| Crystal | Space group | Case | Theory | Remark | Result | lab value |
|---|---|---|---|---|---|---|
| cesium bismuth indium bromide Cs2BiInBr6 | R-3 | - | r2SCAN+rVV10 | - | net magnetic moment μ 0.00 Bohr magnetons per atom | - |
| NaMg4GaP4 | C2/m | - | LAK | - | calculated electronic band gap 1.61 eV | - |
| Zr2RuSi2 | C2/m | - | PBEsol, Reuss's bound at 300 K | - | PBEsol Reuss bulk modulus KR at 300 K 166.7 GPa | - |
| KThSe4 | Cmmm | - | r2SCAN+rVV10 | - | density 5.44 g cm⁻³; energy above the convex hull of competing phases 96 meV atom⁻¹; cohesive energy 4.39 eV per atom; DOS at the Fermi level 0.11 per eV per atom | - |
| cerium rhodium platinum silicide CeRhPt4Si | P4/mmm | - | isotropic Eliashberg theory in r2SCAN | - | r2SCAN superconducting transition temperature from isotropic Eliashberg theory 0.0 K | - |
| ordered Cs0.5Na0.5SnP | P-3m1 | - | optB88-vdW | - | volume 29.6 A^3/atom | - |
| cubic ZrOS | - | - | DD-r2SCANH with spin-orbit coupling | - | lowest direct band-to-band transition energy minus band gap in DD-r2SCANH 0.73 eV | - |
| Cu2MgB2O6 | Pnnm | - | DFT-r2SCAN | - | volume 9.3 A^3/atom | - |
| IrBr3 | R-3 | - | DFT-r2SCAN | - | high-frequency dielectric constant 5.56 | - |
| lithium strontium copper nitride Li5Sr2Cu3N4 | Pmmm | - | DFT-r2SCAN | - | formation enthalpy -0.44 eV per atom | - |
| lithium fluoride LiF | - | - | r2SCAN+rVV10 | - | density 2.75 g cm⁻³; energy above the convex hull of competing phases -767 meV atom⁻¹; cohesive energy 4.46 eV per atom | density 2.64 g/cm³ (cubic, 298 K), cohesive energy 199 kcal/mol |
| YNiAl4 intermetallic | Cmcm | - | phonons alone in r2SCAN, at 300 K | - | electronic mean free path ℓ at T = 300 K calculated with r²SCAN 10.2 nm | - |
| barium rhodium germanide Ba3Rh2Ge2 | I4/mmm | - | DFT-r2SCAN | - | calculated electronic band gap 0.00 eV | - |
| Na3HS | R-3c | - | DFT-r2SCAN | - | net magnetic moment μ 0.00 Bohr magnetons per atom | - |
| BeCO3 | Ama2 | - | r2SCAN, static, by perturbation theory | - | powder-averaged static SHG coefficient 0.85 pm/V; static SHG d_max (parallel polarizations) 1.20 pm/V | - |
| potassium silver oxide KAg3O2 | Ibam | - | DFT-r2SCAN | - | calculated Kane energy EP of the lowest direct interband transition 0.00 eV | - |
| YIn2 intermetallic | P6/mmm | - | DFT-r2SCAN | - | net magnetic moment μ 0.00 Bohr magnetons per atom | - |
| NaLiZnCl4 | Pna21 | - | r2SCAN+rVV10 | - | density 2.30 g cm⁻³; energy above the convex hull of competing phases 44 meV atom⁻¹; cohesive energy 3.18 eV per atom | - |
| rubidium lead copper telluride RbPb4CuTe5 | I-4 | - | r2SCAN, averaged at 300 K | - | ⟨mh*⟩ 1.93 m_e | - |
| barium osmium antimonide BaOs2Sb2 | I4/mmm | element: Sb | r2SCAN+rVV10, harmonic | - | r2SCAN+vdW rms vibrational amplitude of Sb per Cartesian direction at 298 K 0.093 angstrom | - |
| Mn2FeB4 | Immm | - | phonons alone in PBEsol, with the spins held in order, at 300 K | - | phonon-limited electrical resistivity at 300 K 69.39 μΩ-cm; phonon-limited electron MFP at 300 K 1.7 nm | - |
| beryllium gallium oxide BeGa2O4 | Fd-3m | - | DFT-HSE06 | - | calculated smallest direct band-gap energy Eg,dir 5.92 eV | - |
| Cs2AgAuS2 | C2/m | - | r2SCAN+rVV10 | - | density 5.49 g cm⁻³; energy above the convex hull of competing phases -3 meV atom⁻¹; cohesive energy 3.30 eV per atom | - |
| Li2Rh intermetallic | P-3m1 | - | DFT-PBE | - | net magnetic moment μ 0.00 Bohr magnetons per atom | - |
| Cs3TlTe2O6 | P3m1 | - | DFT-HSE06 | - | formation enthalpy -1.28 eV per atom | - |
| YbRhIn5 | P4/mmm | - | DFT-r2SCAN | - | intraband plasma energy at the r2SCAN level 4.47 eV; r2SCAN square-wire resistivity ρ (w = 8 nm, T = 300 K) 26.4 μΩ-cm; phonon contribution to the resistivity at 77 K (Ziman formula, r2SCAN meta-GGA) 2.62 μΩ-cm; phonon-limited (1/ρ)(dρ/dT) at T = 300 K from r2SCAN 0.35 % per K; Drude momentum relaxation time at T = 300 K calculated with r²SCAN 18.8 fs; resistivity anisotropy ρ_max/ρ_min 1.42 | - |
| scandium indium sulfide ScInS2 | R-3m | - | optB86b-vdW | - | formation enthalpy -1.42 eV per atom | - |
| rubidium beryllium fluoride RbBe2F5 | P321 | - | DFT-r2SCAN | without LO-TO splitting | top zone-centre optical mode 976 cm^-1 | - |
| cesium lutetium oxide CsLuO2 | P63/mmc | - | DFT-r2SCAN | - | density 7.99 g cm⁻³; energy above the convex hull of competing phases 5 meV atom⁻¹; cohesive energy 5.54 eV per atom | CsLuO2 (phase not stated): density 7.8 g/cm³ |
| lithium aluminum boride Li2AlB4 | R-3m | - | DFT-r2SCAN | - | net magnetic moment μ 0.00 Bohr magnetons per atom | - |
| 2H-NbLiS2 | - | carriers: both | a calculation of masses (PBEsol's bands fitted to HSE06's, with spin-orbit coupling only for holes) | - | minimum vertical separation between the two lowest conduction bands near the CBM (HSE06) 0.56 eV; HSE06 mean hole effective mass mh* 0.55 m_e; HSE06 hole effective mass along the lightest direction 0.52 m_e; HSE06 hole effective mass along the heaviest direction 0.60 m_e; HSE06 hole DOS mass 0.53 m_e; assured valence-band density of states effective mass at the HSE06 level 0.53 m_e | - |
| cesium zinc antimonide CsZnSb | P63/mmc | element: Cs | PET-MAD, harmonic (on a structure that the potential relaxed and DFT didn't) | - | frequency of the softest zone-centre optic mode with a machine-learning interatomic potential (negative when imaginary) 37 cm^-1; MLIP highest zone-center phonon frequency without the non-analytical correction 197 cm^-1; lowest cell-doubling zone-boundary phonon frequency (MLIP, imaginary modes shown as negative) 22 cm^-1; largest imaginary phonon frequency from a machine-learning potential (given as negative, 0 if none) 0 cm^-1; highest phonon frequency from a machine-learned interatomic potential 203 cm^-1; average phonon frequency from a machine-learning interatomic potential 97 cm^-1 | - |